According to DFT (r2SCAN), ZrCuGa intermetallic [Pnma, orthorhombic] has an a-axis lattice constant of 6.527 Å, a cell parameter along the b axis of 4.152 Å, a unit-cell edge length c of 7.241 Å, a theoretical density of 7.599 g/cm^3, an average nearest-neighbour interatomic distance of 2.559 Å and a minimum distance between any two atoms of 2.422 Å.

According to DFT (r2SCAN), carbon at the boron position in scandium niobium boride Sc$_2$NbB$_6$ [P6/mmm, hexagonal] (dopant: C, 5.56%) has an a-axis lattice constant of 5.355 Å, a unit-cell edge length c of 3.458 Å, a doped-site bond distance d$_{avg}$, averaged over the 3 nearest neighbours of 1.736 Å and a relative change in volume per atom of -1.077 %.

At the DFT (r2SCAN) level, tantalum at the titanium position in Ti$_2$NbSn intermetallic [P4/mmm, tetragonal] (1/16 substitution) shows an a-axis lattice constant of 4.437 Å, a unit-cell edge length c of 3.638 Å, a doped-site bond distance d$_{avg}$, averaged over the 12 nearest neighbours of 2.963 Å and a relative change in volume per atom of 0.268 %.

At the DFT (r2SCAN) level, InSb$_2$O$_4$Cl [P4/mmm, tetragonal] shows an a-axis lattice constant of 3.720 Å, a unit-cell edge length c of 8.740 Å, a theoretical density of 6.287 g/cm^3, an average nearest-neighbour interatomic distance of 2.305 Å and an average distance between Cl and its 20 nearest neighbours of 3.476 Å.

At the DFT (r2SCAN) level, Sc2Cu3Ga [R-3m] shows an a-axis lattice constant of 5.084 Å and a unit-cell edge length c of 12.27 Å.

According to hybrid DFT (HSE06), zinc at the lithium position (site 2 of 2) in cesium lithium yttrium bromide CsLi$_2$YBr$_6$ [P1, triclinic] (1/6 substitution) has an a-axis lattice constant of 7.317 Å, a cell parameter along the b axis of 7.768 Å, a unit-cell edge length c of 8.085 Å, a doped-site bond distance d$_{avg}$, averaged over the 4 nearest neighbours of 2.789 Å and a relative change in volume per atom of 2.204 %.

According to DFT-PBEsol, lead at the indium position in Au$_4$Zn$_3$In intermetallic [Pmma, orthorhombic] (1/4 substitution) (remark: doubtful: the k-mesh, or the interpolation on it, may be too coarse) has an a-axis lattice constant of 8.746 Å, a cell parameter along the b axis of 6.794 Å and a unit-cell edge length c of 4.505 Å.

According to DFT (r2SCAN), silicon at the gallium position (site 1 of 7) in gallium aluminum phosphide Ga$_7$AlP$_8$ [R3m, rhombohedral] (1/21 substitution) has an a-axis lattice constant of 3.859 Å, a unit-cell edge length c of 75.26 Å, a doped-site bond distance d$_{avg}$, averaged over the 4 nearest neighbours of 2.274 Å and a relative change in volume per atom of -0.447 %.

At the DFT (r2SCAN) level, bismuth at the tellurium position in silver indium telluride AgInTe$_2$ [I$\bar{4}$2d, tetragonal] (1/16 substitution) (remark: doubtful: the k-mesh, or the interpolation on it, may be too coarse) shows an a-axis lattice constant of 6.553 Å and a unit-cell edge length c of 12.77 Å.

At the DFT (r2SCAN) level, aluminum at the tin position (next to 1 Ge and 3 Sn) in tin germanide Sn$_5$Ge$_7$ [P3, trigonal] (1/15 substitution) shows an a-axis lattice constant of 7.341 Å, a unit-cell edge length c of 7.055 Å, a doped-site bond distance d$_{avg}$, averaged over the 4 nearest neighbours of 2.604 Å and a relative change in volume per atom of -1.142 %.

According to DFT (r2SCAN), VRh [Cmmm] has an a-axis lattice constant of 5.730 Å, a cell parameter along the b axis of 6.692 Å, a unit-cell edge length c of 2.792 Å, a theoretical density of 9.546 g/cm^3, an average nearest-neighbour interatomic distance of 2.480 Å and a minimum distance between any two atoms of 2.330 Å.

At the DFT (r2SCAN) level, mercury at the aluminum position in MgAl$_2$O$_4$ spinel [Fd$\bar{3}$m, cubic] (1/16 substitution) shows an a-axis lattice constant of 8.155 Å, a doped-site bond distance d$_{avg}$, averaged over the 6 nearest neighbours of 2.217 Å and a relative change in volume per atom of 2.642 %.